According to TASK on r2SCAN geometries, SnO2 (P42/mnm) doped on the Sn site at an atomic ratio Ti/(Ti + Sn) = 3.12% (8.6×10²⁰ cm⁻³) (periodic array of neutral dopants, at the undoped r2SCAN lattice, no spin-orbit coupling) (remark: not checked against measurements) has a mean energy of the lowest Ti d level in the conduction band (above the valence band edge) of 3.41 eV, a bottom of the lowest Ti d level in the conduction band (above the valence band edge) of 3.38 eV, a top of the lowest Ti d level in the conduction band (above the valence band edge) of 3.42 eV, a filling of the lowest Ti d level in the conduction band of 0.0 % and a share on Ti of the lowest Ti d level in the conduction band of 82 %.